{"formula": "amorphous oxide of In and Zn in the atomic ratio 1:1", "case": "O atom (bonded to 4 In; 3.42 Å from the defect) at interstitial H (charge -1; as a hydroxyl; nearest metals Zn at 2.7 Å, In at 2.7 Å, In at 2.8 Å, Zn at 2.8 Å and In at 3.0 Å)", "xc": "DFT-r2SCAN", "remark": "not checked against measurements; a learned potential made the glass; it may ionize in a larger cell; metals trap two of the electrons, and in HSE06 such forms are almost never as stable as charge +1; includes a lasting rearrangement of the glass; without the cell's charged background, about 0.2 eV higher per unit of positive charge; with the core hole its sign may differ", "initial-state O 1s binding-energy shift (relative to its element's mean in the defect-free film) [eV]": 0.22, "initial-state O 1s binding-energy shift (relative to the same atom without the defect) [eV]": 0.00}
{"formula": "amorphous oxide of In and Zn in the atomic ratio 1:3", "case": "O atom (bonded to 2 In and 2 Zn; 3.90 Å from the defect) (the lower in shift of 2 such) at an O vacancy holding one H (charge -1; as H on metal; the missing O was bonded to 1 In and 3 Zn; nearest metals In at 1.4 Å, Zn at 1.8 Å, Zn at 2.1 Å, Zn at 2.7 Å and Zn at 3.3 Å)", "xc": "DFT-r2SCAN", "remark": "not checked against measurements; a learned potential made the glass; it may ionize in a larger cell; metals trap two of the electrons, and in HSE06 such forms are almost never as stable as charge +1; without the cell's charged background, about 0.2 eV higher per unit of positive charge; with the core hole its sign may differ", "initial-state O 1s binding-energy shift (relative to its element's mean in the defect-free film) [eV]": -0.04, "initial-state O 1s binding-energy shift (relative to the same atom without the defect) [eV]": 0.08}
{"formula": "amorphous InGaZnO4", "case": "O atom (neighbours Zn at 1.99 Å (which has 4 O), In at 2.15 Å (4 O), In at 2.18 Å (5 O), In at 2.34 Å (6 O); 1.94 Å from the defect) at an O vacancy (charge +2; the missing O was bonded to 2 In and 2 Zn; nearest metals Zn at 2.0 Å, In at 2.2 Å, In at 2.5 Å, Zn at 2.6 Å and Ga at 3.1 Å)", "xc": "DFT-r2SCAN", "remark": "not checked against measurements; a learned potential made the glass; includes a lasting rearrangement of the glass; without the cell's charged background, about 0.2 eV higher per unit of positive charge; with the core hole its sign may differ", "initial-state O 1s binding-energy shift (relative to its element's mean in the defect-free film) [eV]": 0.63, "initial-state O 1s binding-energy shift (relative to the same atom without the defect) [eV]": 1.14}
{"formula": "amorphous In-Ga-Zn oxide (In:Ga:Zn = 5:1:6)", "case": "O atom (bonded to 2 In and 1 Zn; to 4 In without the defect; 2.53 Å from the defect) at interstitial H (charge -1; as H on metal; nearest metals In at 1.9 Å, In at 1.9 Å, In at 2.8 Å, Zn at 3.0 Å and Zn at 3.2 Å)", "xc": "DFT-r2SCAN", "remark": "not checked against measurements; a learned potential made the glass; usually not the lowest form at this charge; without the cell's charged background, about 0.2 eV higher per unit of positive charge; with the core hole its sign may differ", "initial-state O 1s binding-energy shift (relative to its element's mean in the defect-free film) [eV]": -0.43, "initial-state O 1s binding-energy shift (relative to the same atom without the defect) [eV]": -0.46}
{"formula": "amorphous 4:1:1 indium-gallium-zinc oxide", "case": "O atom (bonded to 2 In and 2 Zn; to 2 In and 1 Zn without the defect; 3.62 Å from the defect) at an O vacancy holding one H (charge -1; as H on metal; the missing O was bonded to 1 In and 2 Ga; nearest metals Zn at 1.7 Å, In at 1.8 Å, In at 2.3 Å, In at 2.4 Å and Ga at 3.5 Å)", "xc": "DFT-r2SCAN", "remark": "not checked against measurements; a learned potential made the glass; metals trap two of the electrons, and in HSE06 such forms are almost never as stable as charge +1; without the cell's charged background, about 0.2 eV higher per unit of positive charge; with the core hole its sign may differ", "initial-state O 1s binding-energy shift (relative to its element's mean in the defect-free film) [eV]": 0.13, "initial-state O 1s binding-energy shift (relative to the same atom without the defect) [eV]": 0.09}
{"formula": "glassy Ga2O3", "case": "O atom (bonded to 3 Ga; 2.59 Å from the defect) at an O vacancy holding two H (charge 0; as two H on metals; the missing O was bonded to 4 Ga; nearest metals Ga at 1.8 Å, Ga at 2.1 Å, Ga at 2.2 Å, Ga at 2.3 Å and Ga at 3.2 Å)", "xc": "DFT-r2SCAN", "remark": "not checked against measurements; a learned potential made the glass; with the core hole its sign may differ", "initial-state O 1s binding-energy shift (relative to its element's mean in the defect-free film) [eV]": -0.04, "initial-state O 1s binding-energy shift (relative to the same atom without the defect) [eV]": 0.03}
{"formula": "amorphous oxide of In and Ga in the atomic ratio 1:2", "case": "O atom (bonded to 2 In and 2 Ga; 3.29 Å from the defect) at an O vacancy holding two H (charge +2; as one H on metal and a hydroxyl; the missing O was bonded to 1 In and 2 Ga; nearest metals Ga at 1.8 Å, In at 2.1 Å, Ga at 2.2 Å, In at 3.3 Å and Ga at 3.6 Å)", "xc": "DFT-r2SCAN", "remark": "not checked against measurements; a learned potential made the glass; the structure isn't a minimum in HSE06; without the cell's charged background, about 0.2 eV higher per unit of positive charge; with the core hole its sign may differ", "initial-state O 1s binding-energy shift (relative to its element's mean in the defect-free film) [eV]": 0.52, "initial-state O 1s binding-energy shift (relative to the same atom without the defect) [eV]": 0.02}
{"formula": "amorphous In-Ga-Zn oxide (In:Ga:Zn = 1:3:6)", "case": "O atom (bonded to 1 Ga and 3 Zn; 3.90 Å from the defect) at interstitial H (charge +1; as a hydroxyl; nearest metals Zn at 2.5 Å, Zn at 2.5 Å, Zn at 2.5 Å, In at 2.6 Å and Zn at 3.1 Å)", "xc": "DFT-r2SCAN", "remark": "not checked against measurements; a learned potential made the glass; without the cell's charged background, about 0.2 eV higher per unit of positive charge; with the core hole its sign may differ", "initial-state O 1s binding-energy shift (relative to its element's mean in the defect-free film) [eV]": -0.08, "initial-state O 1s binding-energy shift (relative to the same atom without the defect) [eV]": -0.07}
{"formula": "amorphous In-Ga oxide (In:Ga = 1:1)", "case": "O atom (bonded to 1 In and 2 Ga; 3.22 Å from the defect) at an O vacancy holding two H (charge +2; as one H on metal and a hydroxyl; the missing O was bonded to 1 In and 2 Ga; nearest metals In at 2.0 Å, Ga at 2.2 Å, Ga at 2.2 Å, Ga at 3.2 Å and In at 3.3 Å)", "xc": "DFT-r2SCAN", "remark": "not checked against measurements; a learned potential made the glass; the structure isn't a minimum in HSE06; without the cell's charged background, about 0.2 eV higher per unit of positive charge; with the core hole its sign may differ", "initial-state O 1s binding-energy shift (relative to its element's mean in the defect-free film) [eV]": 0.13, "initial-state O 1s binding-energy shift (relative to the same atom without the defect) [eV]": 0.16}
{"formula": "amorphous 1:1:2 indium-gallium-zinc oxide", "case": "O atom (bonded to 2 In, 1 Ga and 1 Zn; 3.33 Å from the defect) at an O vacancy (charge 0; the missing O was bonded to 2 In and 2 Zn; nearest metals Zn at 1.7 Å, In at 1.8 Å, In at 2.5 Å, Zn at 2.6 Å and Zn at 3.5 Å)", "xc": "DFT-r2SCAN", "remark": "not checked against measurements; a learned potential made the glass; with the core hole its sign may differ", "initial-state O 1s binding-energy shift (relative to its element's mean in the defect-free film) [eV]": 0.31, "initial-state O 1s binding-energy shift (relative to the same atom without the defect) [eV]": -0.22}
{"formula": "glassy In2O3", "case": "O atom (neighbours In at 2.05 Å (which has 4 O), In at 2.12 Å (6 O), In at 2.20 Å (5 O); 2.12 Å from the defect) at an O vacancy (charge +2; the missing O was bonded to 4 In; nearest metals In at 2.2 Å, In at 2.5 Å, In at 2.9 Å, In at 3.0 Å and In at 3.6 Å)", "xc": "DFT-r2SCAN", "remark": "not checked against measurements; a learned potential made the glass; without the cell's charged background, about 0.2 eV higher per unit of positive charge; with the core hole its sign may differ", "initial-state O 1s binding-energy shift (relative to its element's mean in the defect-free film) [eV]": 0.70, "initial-state O 1s binding-energy shift (relative to the same atom without the defect) [eV]": 0.79}
{"formula": "amorphous 2:1:1 indium-gallium-zinc oxide", "case": "O atom (bonded to 1 In and 2 Ga; 3.35 Å from the defect) at an O vacancy (charge 0; the missing O was bonded to 2 Ga and 1 Zn; nearest metals Zn at 1.5 Å, Ga at 1.6 Å, Ga at 2.3 Å, Ga at 2.5 Å and Ga at 3.4 Å)", "xc": "DFT-r2SCAN", "remark": "not checked against measurements; a learned potential made the glass; with the core hole its sign may differ", "initial-state O 1s binding-energy shift (relative to its element's mean in the defect-free film) [eV]": -0.09, "initial-state O 1s binding-energy shift (relative to the same atom without the defect) [eV]": 0.08}
{"formula": "amorphous 10:1:1 indium-gallium-zinc oxide", "case": "O atom (bonded to 4 In; 2.91 Å from the defect) at interstitial H (charge +1; as a hydroxyl; nearest metals In at 2.5 Å, In at 2.7 Å, Ga at 2.7 Å, In at 2.8 Å and In at 2.9 Å)", "xc": "DFT-r2SCAN", "remark": "not checked against measurements; a learned potential made the glass; includes a lasting rearrangement of the glass; without the cell's charged background, about 0.2 eV higher per unit of positive charge; with the core hole its sign may differ", "initial-state O 1s binding-energy shift (relative to its element's mean in the defect-free film) [eV]": 0.51, "initial-state O 1s binding-energy shift (relative to the same atom without the defect) [eV]": 0.29}
{"formula": "amorphous oxide of In and Ga in the atomic ratio 3:1", "case": "O atom (bonded to 3 In and 1 Ga; 3.57 Å from the defect) at interstitial H (charge +1; as a hydroxyl; nearest metals In at 2.6 Å, In at 2.7 Å, In at 2.8 Å, Ga at 2.9 Å and In at 3.5 Å)", "xc": "DFT-r2SCAN", "remark": "not checked against measurements; a learned potential made the glass; without the cell's charged background, about 0.2 eV higher per unit of positive charge; with the core hole its sign may differ", "initial-state O 1s binding-energy shift (relative to its element's mean in the defect-free film) [eV]": 0.66, "initial-state O 1s binding-energy shift (relative to the same atom without the defect) [eV]": 0.24}
{"formula": "amorphous oxide of Ga and Zn in the atomic ratio 2:1", "case": "O atom (bonded to 2 Ga and 1 Zn; 3.31 Å from the defect) at an O vacancy holding one H (charge +1; as H on metal; the missing O was bonded to 3 Ga; nearest metals Ga at 1.8 Å, Ga at 2.0 Å, Ga at 2.3 Å, Ga at 3.3 Å and Zn at 3.4 Å)", "xc": "DFT-r2SCAN", "remark": "not checked against measurements; a learned potential made the glass; without the cell's charged background, about 0.2 eV higher per unit of positive charge; with the core hole its sign may differ", "initial-state O 1s binding-energy shift (relative to its element's mean in the defect-free film) [eV]": 0.13, "initial-state O 1s binding-energy shift (relative to the same atom without the defect) [eV]": 0.02}
{"formula": "amorphous 2:1:3 indium-gallium-zinc oxide", "case": "interstitial H (charge -1)", "xc": "DFT-r2SCAN", "remark": "not checked against measurements; a learned potential made the glass; without the cell's charged background, about 0.2 eV higher per unit of positive charge; with the core hole its sign may differ; some sites aren't minima in HSE06; some sites include a lasting rearrangement of the glass; most sites probably have a lower form", "initial-state O 1s binding-energy shift (averaged over the O within 4 Å of the defect, relative to the same atoms without it, mean over 8 sites) [eV]": -0.09, "initial-state O 1s binding-energy shift (averaged over the O within 4 Å of the defect, relative to the same atoms without it, lowest of 8 sites) [eV]": -0.15, "initial-state O 1s binding-energy shift (averaged over the O within 4 Å of the defect, relative to the same atoms without it, highest of 8 sites) [eV]": 0.01}
{"formula": "amorphous In-Ga-Zn oxide (In:Ga:Zn = 2:1:2)", "case": "O atom (bonded to 1 Ga and 3 Zn; 3.37 Å from the defect) at an O vacancy (charge 0; the missing O was bonded to 1 In, 1 Ga and 2 Zn; nearest metals Zn at 1.6 Å, Ga at 1.8 Å, Zn at 1.8 Å, In at 2.9 Å and Zn at 3.4 Å)", "xc": "DFT-r2SCAN", "remark": "not checked against measurements; a learned potential made the glass; with the core hole its sign may differ", "initial-state O 1s binding-energy shift (relative to its element's mean in the defect-free film) [eV]": 0.07, "initial-state O 1s binding-energy shift (relative to the same atom without the defect) [eV]": -0.17}
{"formula": "amorphous 1:2:1 indium-gallium-zinc oxide", "case": "O atom (bonded to 1 In, 2 Ga and 1 Zn; 2.92 Å from the defect) at an O vacancy (charge 0; the missing O was bonded to 3 Ga; nearest metals Ga at 1.5 Å, Ga at 1.7 Å, Ga at 2.6 Å, Ga at 3.4 Å and Zn at 3.4 Å)", "xc": "DFT-r2SCAN", "remark": "not checked against measurements; a learned potential made the glass; with the core hole its sign may differ", "initial-state O 1s binding-energy shift (relative to its element's mean in the defect-free film) [eV]": 0.58, "initial-state O 1s binding-energy shift (relative to the same atom without the defect) [eV]": -0.13}
{"formula": "amorphous In-Ga-Zn oxide (In:Ga:Zn = 1:3:2)", "case": "O atom (bonded to 1 Ga and 2 Zn; 3.28 Å from the defect) at interstitial H (charge -1; as H on metal; nearest metals Zn at 1.7 Å, Zn at 1.7 Å, Ga at 2.8 Å, Ga at 3.0 Å and Ga at 3.4 Å)", "xc": "DFT-r2SCAN", "remark": "not checked against measurements; a learned potential made the glass; usually not the lowest form at this charge; without the cell's charged background, about 0.2 eV higher per unit of positive charge; with the core hole its sign may differ", "initial-state O 1s binding-energy shift (relative to its element's mean in the defect-free film) [eV]": -0.47, "initial-state O 1s binding-energy shift (relative to the same atom without the defect) [eV]": 0.01}
{"formula": "amorphous In-Ga-Zn oxide (In:Ga:Zn = 4:2:3)", "case": "O atom (bonded to 2 Ga and 1 Zn; 2.55 Å from the defect) at an O vacancy holding one H (charge +1; as H on metal; the missing O was bonded to 2 In and 1 Ga; nearest metals Ga at 1.7 Å, In at 2.2 Å, In at 2.3 Å, Zn at 2.7 Å and Zn at 3.5 Å)", "xc": "DFT-r2SCAN", "remark": "not checked against measurements; a learned potential made the glass; without the cell's charged background, about 0.2 eV higher per unit of positive charge; with the core hole its sign may differ", "initial-state O 1s binding-energy shift (relative to its element's mean in the defect-free film) [eV]": -0.01, "initial-state O 1s binding-energy shift (relative to the same atom without the defect) [eV]": 0.14}
{"formula": "amorphous 3:1:1 indium-gallium-zinc oxide", "case": "O atom (bonded to 2 In and 1 Zn; 3.85 Å from the defect) at an O vacancy (charge +2; the missing O was bonded to 2 In and 2 Zn; nearest metals In at 2.0 Å, Zn at 2.3 Å, Zn at 2.3 Å, In at 3.0 Å and Zn at 3.4 Å)", "xc": "DFT-r2SCAN", "remark": "not checked against measurements; a learned potential made the glass; includes a lasting rearrangement of the glass; without the cell's charged background, about 0.2 eV higher per unit of positive charge; with the core hole its sign may differ", "initial-state O 1s binding-energy shift (relative to its element's mean in the defect-free film) [eV]": 0.28, "initial-state O 1s binding-energy shift (relative to the same atom without the defect) [eV]": 0.46}
{"formula": "amorphous oxide of In and Ga in the atomic ratio 1:5", "case": "O atom (bonded to 1 In and 2 Ga; 3.17 Å from the defect) at an O vacancy (charge 0; the missing O was bonded to 3 Ga; nearest metals Ga at 1.5 Å, Ga at 1.8 Å, Ga at 2.1 Å, Ga at 3.2 Å and Ga at 3.5 Å)", "xc": "DFT-r2SCAN", "remark": "not checked against measurements; a learned potential made the glass; with the core hole its sign may differ", "initial-state O 1s binding-energy shift (relative to its element's mean in the defect-free film) [eV]": -0.17, "initial-state O 1s binding-energy shift (relative to the same atom without the defect) [eV]": -0.15}
{"formula": "amorphous oxide of Ga and Zn in the atomic ratio 1:1", "case": "O atom (bonded to 2 Ga and 1 Zn; to 1 Ga and 2 Zn without the defect; 1.95 Å from the defect) at an O vacancy holding two H (charge +2; as one H on metal and a hydroxyl; the missing O was bonded to 2 Ga and 1 Zn; nearest metals Ga at 1.7 Å, Ga at 2.1 Å, Zn at 2.2 Å, Zn at 3.3 Å and Zn at 3.5 Å)", "xc": "DFT-r2SCAN", "remark": "not checked against measurements; a learned potential made the glass; without the cell's charged background, about 0.2 eV higher per unit of positive charge; with the core hole its sign may differ", "initial-state O 1s binding-energy shift (relative to its element's mean in the defect-free film) [eV]": 0.05, "initial-state O 1s binding-energy shift (relative to the same atom without the defect) [eV]": 0.83}
{"formula": "Hf0.5Zr0.5O2/SiO2 on Si(001)", "case": "model's only O atom bonded to two Hf and one Zr in the amorphous SiO2 on the channel's lower face in a stack", "xc": "PBEsol on HSE06 geometries", "remark": "atoms' shifts narrowly missed their lab check; one small model of the interface; includes this model's interface dipole", "initial-state O 1s binding-energy shift (relative to the mean line inside the amorphous SiO2 on the channel's upper face) [eV]": 0.04}
{"formula": "amorphous 3:1:2 indium-gallium-zinc oxide", "case": "O atom (bonded to 1 In and 2 Ga; to 1 In and 3 Ga without the defect; 2.33 Å from the defect) at an O vacancy holding one H (charge -1; as H on metal; the missing O was bonded to 2 In and 1 Ga; nearest metals In at 2.0 Å, In at 2.3 Å, Ga at 2.4 Å, Ga at 3.0 Å and Zn at 3.5 Å)", "xc": "DFT-r2SCAN", "remark": "not checked against measurements; a learned potential made the glass; metals trap two of the electrons, and in HSE06 such forms are almost never as stable as charge +1; without the cell's charged background, about 0.2 eV higher per unit of positive charge; with the core hole its sign may differ", "initial-state O 1s binding-energy shift (relative to its element's mean in the defect-free film) [eV]": -0.25, "initial-state O 1s binding-energy shift (relative to the same atom without the defect) [eV]": 0.09}
{"formula": "amorphous 1:1:4 indium-gallium-zinc oxide", "case": "O atom (bonded to 1 In and 3 Zn; 2.87 Å from the defect) at interstitial H (charge -1; as a hydroxyl; nearest metals In at 2.5 Å, Zn at 2.7 Å, Zn at 2.7 Å, Zn at 2.7 Å and Zn at 2.7 Å)", "xc": "DFT-r2SCAN", "remark": "not checked against measurements; a learned potential made the glass; metals trap two of the electrons, and in HSE06 such forms are almost never as stable as charge +1; includes a lasting rearrangement of the glass; without the cell's charged background, about 0.2 eV higher per unit of positive charge; with the core hole its sign may differ", "initial-state O 1s binding-energy shift (relative to its element's mean in the defect-free film) [eV]": -0.31, "initial-state O 1s binding-energy shift (relative to the same atom without the defect) [eV]": -0.18}
{"formula": "amorphous 2:2:1 indium-gallium-zinc oxide", "case": "O atom (bonded to 3 Ga; 3.12 Å from the defect) at interstitial H (charge -1; as a hydroxyl; nearest metals Ga at 2.4 Å, Zn at 2.6 Å, Zn at 2.6 Å, In at 2.8 Å and Ga at 2.9 Å)", "xc": "DFT-r2SCAN", "remark": "not checked against measurements; a learned potential made the glass; it may ionize in a larger cell; metals trap two of the electrons, and in HSE06 such forms are almost never as stable as charge +1; without the cell's charged background, about 0.2 eV higher per unit of positive charge; with the core hole its sign may differ", "initial-state O 1s binding-energy shift (relative to its element's mean in the defect-free film) [eV]": 0.81, "initial-state O 1s binding-energy shift (relative to the same atom without the defect) [eV]": -0.08}